{"formula": "Zn6SeS2Te3", "sg": "P31m", "case": "+1.6% biaxial strain in the (0001) plane", "xc": "PBEsol", "remark": "without LO-TO splitting", "highest Γ-point phonon frequency [cm-1]": 296}
{"formula": "Ga2AlPAs2", "sg": "I-4m2", "case": "+3% biaxial strain in the (001) plane, other dimensions held", "xc": "PBE", "remark": "without LO-TO splitting", "highest Γ-point phonon frequency [cm-1]": 352}
{"formula": "monoclinic NbMnSi2", "sg": "P21, no. 4", "xc": "MACE-MPA-0 (machine-learned potential)", "remark": "without LO-TO splitting", "highest Γ-point phonon frequency [cm-1]": 400}
{"formula": "monoclinic MoZrTi2Ge4", "sg": "C2/m, no. 12", "xc": "MACE-MPA-0 (machine-learned potential)", "remark": "without LO-TO splitting", "highest Γ-point phonon frequency [cm-1]": 260}